Task: estimate the PET-MAD-S 1.6 (machine-learned potential) result for MgHgSe₂ (P2₁/m).
Answer: mean atomic volume 24.9 Å³/atom

Q: What does PBEsol give for FeNi₄ (Immm) (+3% biaxial strain in the (100) plane) (remark: without LO-TO splitting)?
A: The top zone-centre optical mode is 249 cm-1.

Q: What does r²SCAN give for Ti₃W₅ (I-4m2)?
A: The electrical resistivity at 300 K is 24.0 uOhm cm.

Task: estimate the r²SCAN-L result for ZnPbHg₂SeTe₃ (Pmm2) (remark: doubtful: it relaxed to a cell whose proportions differ from the given one's by over 8%).
Answer: ΔHf -0.26 eV atom⁻¹

Q: What does r²SCAN give for Na2VI3F (Immm)?
A: The lowest Γ-point phonon frequency excluding acoustic modes (imaginary reported as negative) is -30.95 cm-1.

Task: estimate the PBEsol+DMFT result for CoNi₂Ga (P4/mmm).
Answer: largest lasting magnetic moment of any d shell in the paramagnetic regime 1.157 Bohr magnetons, maximum short-time (τ = 0) d-shell moment 1.664 Bohr magnetons and m*/m_band 2.999

Q: What does rMS-RPBEl give for VPtGe (P2₁/m) (+4.5% biaxial strain in the (100) plane, other dimensions held)?
A: The theoretical band gap is 0.00 eV.

Q: What does PET-MAD-S 1.6 (machine-learned potential) give for SrTiV₂O₈ (P-3m1)?
A: The mean atomic volume is 14.6 Å³/atom.

Q: What does r²SCAN+D3(BJ) give for Sb₂OSeS (P1)?
A: The ΔHf is -0.69 eV atom⁻¹.

Q: What does HSE06 give for Zn₂PBr (I-42d) (-1% uniaxial strain along [001])?
A: The theoretical minimum direct band gap is 2.898 eV.

Task: estimate the WC result for CsAg₂F₃ (Immm).
Answer: ΔHf -1.66 eV atom⁻¹

Q: What does optB86b-vdW give for Sc₄As₃Se (Cmmm) (remark: doubtful: it includes the strain energy of another functional's geometry)?
A: The ΔHf is -1.53 eV atom⁻¹.